First-principles data

When delafossite AgLuO2 in #166 is calculated with HSE, the formation energy per atom is -2.34 eV per atom.
When KO3P in #62 is calculated with r²SCAN, the formation energy per atom is -2.44 eV per atom. Experimentally, KO3P (monoclinic, P21/c) has a formation enthalpy of -2.583 eV/atom.
When La2AuIn3 in Pmm2 is calculated with r2SCAN+rVV10, the formation energy per atom is -0.74 eV per atom.
When Ni3Si2Y in #12 is calculated with r²SCAN, the formation energy per atom is -0.77 eV per atom.
We ran r²SCAN on CdGa4SSb4 in #160 and found that its formation energy per atom is -0.34 eV per atom.
When In2Te4Zn in #82 is calculated with r2SCAN+rVV10, the formation energy per atom is -0.47 eV per atom.
We ran r²SCAN on ZrSn2O6 in P-31m and found that its formation energy per atom is -2.39 eV per atom.
We ran r²SCAN on Cu2Sn2Sr in #12 and found that its formation energy per atom is -0.38 eV per atom.
When Bi16O48Sc15Y in #146 is calculated with r2SCANh, the formation energy per atom is -2.54 eV per atom.
When Hf5Sn2 in P-3m1 is calculated with r²SCAN, the formation energy per atom is -0.25 eV per atom.
When O8Ti3Zn2 in #186 is calculated with r2SCANh, the formation energy per atom is -2.82 eV per atom.
We ran r²SCAN on anti-bixbyite N2Zn3 (non-spin-polarized) and found that its formation energy per atom is -0.03 eV per atom. Measurements on N2Zn3 (Ia-3) find a formation enthalpy of -5.4 kcal/mol (298.15 K).